Calculated properties

crystal & system & functional & remark & A_iso(²⁹Si) [MHz] & anisotropic part b of the silicon-29 hyperfine interaction (where A∥ = a + 2b) [MHz] \\
\hline
Si-I & defect pair of a substitutional C dopant and a H interstitial, charge 0, spin 1/2, about C3v symmetry, nucleus: Si with 4 Si at 2.34 to 2.36 Å, 3.55 Å from the atom with the most spin, mean of 3 alike & PBEsol on HSE06 geometries & the isotropic part lacks core polarization & -28.8 & -2.84 \\